Within HSE06, interstitial O near the interface of amorphous Al2O3 on amorphous InGaZn4O7 (4.4 Å into the amorphous Al2O3 from interface 1, bonded to 3 Al at charge +2, bonded to 4 Al at charge -2) (remark: one site in one model; includes a wider rearrangement of the stack; the defect moves or rebonds away from this site; not converged with the cell's size; its depth differs with its charge; this method missed its lab check) is found to have an effective U for charge state +1 of 0.34 eV. Si diffusion along the coincidence interface of Ru(0001) with Si-terminated 3C-SiC(111) (surface cell ratio 4:3, misorientation 30°, ε1 = 1.4% and ε2 = 1.4% in SiC) was studied in r2SCAN (remark: this method missed its lab check; an idealized interface), where its activation energy Q for diffusion parallel to [2-1-10], incl. any defect formation equals 3.09 eV, its activation energy Q for diffusion parallel to [01-10], incl. any defect formation equals 3.09 eV, its activation energy difference relative to bulk diffusion, along the easiest direction equals -1.23 eV and its Q_gb − Q_v + E_seg (minimum over directions, E_seg < 0 for segregation) equals -1.76 eV. zb-ZnS:Mg with Mg on 33.3% of cation sites (zero stress, one Zn32Mg16S48 special quasirandom structure (SQS)) was studied in LDA (remark: not checked against measurements), where its energy difference from the wurtzite phase, E − E_wurtzite equals -0.7 meV per formula unit. an In vacancy near the interface of Al2O3 on In0.5Ga0.5As(110) (7.0 Å into the In0.5Ga0.5As from interface 2, the lower (110) face of In0.5Ga0.5As against Al2O3, at a site bonded to 4 As) was studied in HSE06 (remark: one site in one model; the defect moves or rebonds away from this site; this method missed its lab check; includes rebonding), where its configuration-coordinate difference ΔQ between the +3 and +1 charge states equals 33.5 amu^½ Å. Within r2SCAN ΔSCF, Ca on Hf's site next to Sn on Hf's site in monoclinic HfO2 (P21/c) (charge -2, atom: Sn with 6 O at 1.97 to 2.15 Å, part of the defect) (remark: such values missed their lab check, which had only other elements) is found to have a Sn 3d binding energy minus that of tin substituting for hafnium in charge state 0 of -0.51 eV, an initial-state Sn 3d binding-energy shift with respect to the Sn_Hf defect with charge 0 of -0.54 eV and a core-hole screening contribution to the Sn 3d binding-energy shift with respect to substitutional Sn_Hf with charge 0 of 0.03 eV. Within HSE06, a Hf–Hf defect pair (Hf_{Si}–Hf_{Si}) in quartz (silicon dioxide) (P3221) (charge +1, spin 1/2, about C1 symmetry, nucleus: O with 2 Hf at 2.08 to 2.14 Å, with the most spin) is found to have a smallest-magnitude principal value of the ¹⁷O hyperfine tensor of 85.0 MHz, a principal component of A(¹⁷O) with the second-largest magnitude of 86.3 MHz, a ¹⁷O principal hyperfine coupling constant (largest in magnitude) of -296 MHz and a core spin-polarisation contribution to A_iso(¹⁷O) of 108 MHz. the surface reaction HF(a) → F(a) + H(a) over Al-terminated Al3Ti(110) precovered by F at 15.0 per nm² (A = 1.4 nm²) was studied in harmonic transition-state theory on r2SCAN+rVV10//rev-vdW-DF2 (remark: the same calculation in rev-vdW-DF2 missed its lab check on clean surfaces' barriers; the surface itself rearranges; the layer rearranges into a lower form than its reference; the layer has a lower arrangement that the search missed; the barrier may be too high, as the path starts above the reactants' lowest state; counts from the reactant's rearranged layer; the top may be too high, as its layer is in a higher form than the reactant's; may include a further rebuilding of the surface; a lower path, on which other bonds change too, may exist; the saddle is mainly another motion than the bond's breaking), where its log10(k_f/s⁻¹) at 200 °C equals -6.6, its log10(k_f/s⁻¹) at 300 °C equals -3.5 and its log10(k_f/s⁻¹) at 400 °C equals -1.4. Within r2SCAN, Bi migration by the vacancy mechanism in TiTaN2 (I41/amd) (an ordered alloy, on N's site, paired with a vacancy of N) is found to have a net atomic charge of Bi from Bader analysis, lowest-energy state of -0.87 e, a m_Bi, lowest-energy state of 0 Bohr magnetons, a relaxation volume in the lowest-energy state of 22.2 Å³, a shortest Bi-Ti distance in the lowest-energy state of 2.46 angstrom, a shortest Bi-Ta distance in the lowest-energy state of 2.58 angstrom and a shortest Bi-N distance in the lowest-energy state of 2.97 angstrom. Within HSE06 on r2SCAN geometries, an O atom (bonded to 4 In; 3.35 Å from the defect) at an O vacancy with one H 3.8 Å away (charge -1; as H on metal; the missing O was bonded to 3 In; the metals nearest to the vacant site are In at 1.8 Å, In at 1.9 Å, In at 2.2 Å, In at 3.5 Å and In at 3.5 Å) in amorphous In2O3 (remark: such values missed their lab check; a learned potential made the glass; it may ionize in a larger cell; metals trap two of the electrons, and in HSE06 such forms are almost never as stable as charge +1) is found to have a ¹⁷O quadrupole coupling C_Q (eQV_zz/h) of 2.08 MHz. The O self-interstitial in monoclinic zirconium dioxide (P21/c) (net magnetization 1 μB (q = -1), 0 μB (q = -2)) was studied in DD-r2SCAN (remark: one charge is never the lowest (negative U); such barriers missed their lab check, and real ones can be far lower), where its classical e⁻ capture barrier (CCD curve crossing, q_initial = -1) equals 0.34 eV and its Marcus barrier for conduction-band electron capture by the -1 charge state equals 0.47 eV. An O atom (bonded to 2 In and 1 Ga; 2.59 Å from the defect) at interstitial H (charge +1; as a hydroxyl; nearest metals In at 2.5 Å, In at 2.6 Å, Ga at 2.9 Å, In at 3.2 Å and In at 3.5 Å) in amorphous InGaZnO4 of low density (5.53 g/cm³) was studied in r2SCAN (remark: not checked against measurements; a learned potential made the glass; without the cell's charged background, about 0.2 eV higher per unit of positive charge; with the core hole its sign may differ), where its initial-state O 1s binding energy relative to the average for oxygen in the defect-free film equals -0.15 eV and its O 1s binding energy shift in the initial-state approximation, relative to the same atom without the defect equals 0.12 eV. the reaction HfCpCl3(g) + SiHCl3(g) + 5 H2(g) → HfSi(s) + 5/2 C2H4(g) + 6 HCl(g) was studied in r2SCAN+rVV10//rev-vdW-DF2 (remark: this method missed its lab check, putting depositions too far uphill), where its E_elec(products) − E_elec(reactants) equals 6.33 eV, its Δ_rG at 200 °C, p_i = 1 bar for every gas equals 5.28 eV, its Δ_rG at 300 °C, p_i = 1 bar for every gas equals 5.00 eV and its Δ_rG at 400 °C, p_i = 1 bar for every gas equals 4.73 eV. B replacing Si at the coincidence interface between tetragonal MoSi2 (110) and β-phase Si3N4 (0001) (solute replacing Si, d = 1.9 Å from the interface plane, solute density 1/0.53 nm⁻², coincidence cell 3:1, twist 29.9°, ε(Si3N4) = 3.1%, 2.8%) was studied in r2SCAN (remark: not checked against measurements; an idealized interface, with no sites tried inside the Si3N4; the solute relaxes over 1 Å off that site), where its E_seg relative to a substitutional site in bulk MoSi2 (negative if bound) equals -0.39 eV. Within PBE0-D3(BJ) on r2SCAN+rVV10 geometries, the reaction Ti-O + HCl → Ti-Cl + H-O of one molecule with one Ti-O bond in amorphous TiO2 (lowest found in a search over such bonds) (remark: the same calculation in r2SCAN+rVV10 missed its lab check on reaction energies; a learned potential made the glass; the search is unsure in glasses with a metal; the attacked bond doesn't fully break) is found to have an E(product) − E(empty glass) − E(free molecule) of -0.60 eV. The etch step *GaF + HCl(g) → *GaF-Cl + H (on 1 N) (HCl splitting its H-Cl bond) on GaN(10-10) with each surface Ga terminated by one F and each surface N by one H (in-plane cell area of 0.99 nm²) was studied in transition-state theory on RPBE//r2SCAN+rVV10 (remark: not checked against measurements), where its log10 reaction rate (s⁻¹ per free site, from gas, 1 Torr, 25 °C) equals -45.8, its log10 reaction rate (s⁻¹ per free site, from gas, 1 Torr, 250 °C) equals -25.1 and its log10 reaction rate (s⁻¹ per free site, from gas, 1 Torr, 600 °C) equals -14.0. gaseous ZnH(NiPr2) (name: (diisopropylamido)hydridozinc) was studied in G0W0@ωB97X-D3(BJ)//ωB97X-D3(BJ) (remark: not checked against measurements), where its vertical ionization energy from occupied level 14 (counted from the HOMO, degenerate levels as one) equals 15.1 eV, its vertical ionization energy from occupied level 15 (counted from the HOMO, degenerate levels as one) equals 15.6 eV, its vertical ionization energy from occupied level 16 (counted from the HOMO, degenerate levels as one) equals 16.0 eV, its vertical ionization energy from occupied level 17 (counted from the HOMO, degenerate levels as one) equals 16.7 eV, its vertical ionization energy from occupied level 18 (counted from the HOMO, degenerate levels as one) equals 16.8 eV and its vertical ionization energy from occupied level 19 (counted from the HOMO, degenerate levels as one) equals 16.9 eV.